[BEEF-vdW] Ga4CuCo5 (P4/mmm), (110) facet, 8.0 Å film (remark: doubtful: it includes the strain energy of another functional's geometry): surface energy = 1.49 J/m2
[PET-MAD-S 1.6+D3(BJ) (machine-learned potential)] LaCoN3 (C2/m), (010) surface, 4.0 Å film: surface energy = 0.96 J/m2
[PBEsol] LaCu2GaGe (P4/nmm), (100) surface, 8.4 Å film: surface energy = 1.44 J/m2
[r²SCAN] Ni3Mn (I4/mmm), (100) facet, 7.0 Å film: surface energy = 2.38 J/m2
[r²SCAN] GaInAs2 (Pmc21), (110) surface, 7.2 Å film: surface energy = 0.51 J/m2
[SevenNet-0 (machine-learned potential)] SnNiBaGe2 (I4mm), (100) facet, 4.6 Å film: surface energy = 0.42 J/m2
[WC] AgHfSc (Pnma), (110) facet, 8.5 Å film (remark: doubtful: it includes the strain energy of another functional's geometry): surface energy = 1.69 J/m2
[MACE-MPA-0 (machine-learned potential)] SnAg5 (Cmmm), (010) facet, 12.1 Å film: surface energy = 0.91 J/m2
[MACE-MPA-0 (machine-learned potential)] In3ZrHf3 (P6_3/m), (0001) facet, 10.0 Å film: surface energy = 1.09 J/m2
[SevenNet-l3i5 (machine-learned potential)] ZnZrSc2 (P4/mmm), (110) facet, 6.8 Å film: surface energy = 0.89 J/m2
[HSEsol] CuAu5 (P-62m), (10-10) facet, 12.7 Å film (remark: doubtful: it includes the strain energy of another functional's geometry): surface energy = 1.25 J/m2
[PET-OMat-S (machine-learned potential)] tantalum (P6_3/mmc), (0001) facet, 5.0 Å film: surface energy = 3.06 J/m2 [observed: Ta (Im-3m): mean surface energy = 2.5 J/m² (at the melting point)]